Computed values

HSE06+BSE run on lithium niobate-type zinc metagermanate finished: optical reflectance for 589 nm light = 12.37 %, refractive index at a wavelength of 589 nm = 2.085
PBEsol run on MnIn₁₂ in Im3̄, at 1 gigapascals finished: optical reflectance for 589 nm light = 83.31 %, refractive index at a wavelength of 589 nm = 1.893, k (589 nm) = 6.082, refractive index at a wavelength of 193 nm = 0.202, k (193 nm) = 1.900
v2-sregTM run on HfTiRhAg₃ in P4mm finished: optical reflectance for 589 nm light = 50.69 %, refractive index at a wavelength of 589 nm = 3.204, k (589 nm) = 2.884, refractive index at a wavelength of 193 nm = 1.330, k (193 nm) = 2.383
r2SCAN run on Cr₄Mo₃ in C2/m, (001) in-plane biaxial strain of +1.5% finished: optical reflectance for 589 nm light = 64.31 %, refractive index at a wavelength of 589 nm = 4.219, k (589 nm) = 4.478, refractive index at a wavelength of 193 nm = 0.799, k (193 nm) = 2.863